rutile SnO2, shear strain of +2.4% between the [001] and [110] directions by DFT (PBEsol) (remark: without LO-TO splitting) => highest Γ-point phonon frequency 733 cm-1; vs experimental value: unstrained SnO2 (rutile, P42/mnm): highest zone-centre phonon 776 cm⁻¹ (single crystal, B2g, Raman)
tetragonal LaNiO2 in #123, -1.6% equibiaxial strain in (001) by PET-OMat-S (machine-learned potential) (remark: without LO-TO splitting) => highest Γ-point phonon frequency 578 cm-1
zincblende MgSe, +2.4% equibiaxial strain in (111) by DFT (PBEsol) (remark: without LO-TO splitting) => highest Γ-point phonon frequency 261 cm-1
tetragonal Ga2AlNSb2 in #119 by DFT-LDA (remark: without LO-TO splitting) => highest Γ-point phonon frequency 528 cm-1
tetragonal MgScGa2 in #123 by HSE06 hybrid DFT (remark: without LO-TO splitting) => highest Γ-point phonon frequency 304 cm-1
tetragonal Sc3CoNi2 in #123 by SevenNet-0 (machine-learned potential) (remark: without LO-TO splitting) => highest Γ-point phonon frequency 210 cm-1
orthorhombic MgVO3 in #63 by HSE06 hybrid DFT (remark: without LO-TO splitting) => highest Γ-point phonon frequency 1021 cm-1
CdSn2As2 in R-3m, +1.5% shear strain between [11-20] and [1-100] by r2SCAN meta-GGA (remark: without LO-TO splitting) => highest Γ-point phonon frequency 184 cm-1